Computed values

formula, case, theory, remark, Fermi-referenced Rh 3d5/2 XPS binding energy calibrated to a single measured peak [eV], Rh 3d5/2 chemical shift referenced to the substrate's own Rh 3d5/2 line [eV], "Rh 3d5/2 XPS shift due to initial-state effects, measured from the substrate's own peak [eV]", final-state component of the Rh 3d5/2 CLS (referenced to the substrate line) [eV]
adsorbate-free Rh (111) facet, "surface Rh atom (bonded to 9 Rh, and to C of the adsorbate; level with the adsorbate-free surface's top heavy atom; one of 3 alike) beside reacted GaMe3 (split into CH3Ga (on Rh) and 2 × CH3 (on Rh)), coverage 1.01 per nm²", r²SCAN ΔSCF on r²SCAN+rVV10 geometries, "its lab check passed, but had no case like this; other products may be lower", 306.97, -0.25, -0.32, 0.07